First-principles data

Crystal, Space group, Case, Method, Remark, Mean radial shift ⟨Δr⟩ of the defect's first neighbours (negative if inward) [Å], Largest host-atom relaxation distance [Å]
defect chalcopyrite zinc indium selenide, -, "Va_In^{0} (site 2 of 2), -1% biaxial strain in the (001) plane, 35-atom supercell", PBE, -, -0.645, 0.877
As2Be2Mg, P-3m1, "Be_Mg^{0}, 45-atom supercell", r²SCAN, -, -0.017, 0.121
Heusler-type trimanganese silicide, -, "Va_Si^{0}, 32-atom supercell", PBEsol, doubtful, -0.061, 0.061
Al2NbRu4Ti, P4/mmm, "Ti_Al^{0} (site 2 of 2), 32-atom supercell", r²SCAN, -, -0.016, 0.037
LaO7ScSi2, C2, "Va_Si^{0}, 33-atom supercell", r²SCAN, -, -0.156, 1.321
ordered In0.2Ga0.8Sb, Cm, "Va_Sb^{0} (site 2 of 5), 30-atom supercell", PBEsol, -, -0.491, 0.789
C40 chromium disilicide, P6222, "Va_Cr^{0}, 27-atom supercell", PBE, -, -0.033, 0.081
beta-bismuth(I) iodide, C2/m, "Va_I^{0} (site 1 of 2), 24-atom supercell", PBE+D3(BJ), -, -0.392, 0.487
HfO4Sn, Pmn21, "Va_O^{0} (next to 2 Hf and 1 Sn), 24-atom supercell", PBE, -, -0.054, 0.323
Hg2SSe, P-4m2, "neutral Se-on-S antisite, 32-atom cell", r²SCAN, -, 0.089, 0.089
AlBAs2, P-4m2, "neutral As-on-Al antisite, 32-atom cell", PBE, -, 0.126, 0.138
tetragonal lead titanium oxide, P4mm, "Va_O^{0} (next to 2 Ti), +2% biaxial strain in the (001) plane, 40-atom supercell", PBEsol, -, 0.170, 0.174